Q: What does PBEsol give for RhMn2NiSe8 (space group C2/m) (remark: not the ground state; doubtful: it includes the strain energy of another functional's geometry)?
A: The formation energy is -0.4 eV/atom.

Q: What does TM give for Ga₄Co₆FeMn (space group #139) (remark: doubtful: it includes the strain energy of another functional's geometry)?
A: The formation energy is -0.3 eV/atom.

Task: estimate the PBEsol result for RhBaRbF₆ (space group #216).
Answer: formation energy -2.7 eV/atom

Task: estimate the r²SCAN result for Mn₂ScYCSi₂ (space group #8).
Answer: formation energy -0.6 eV/atom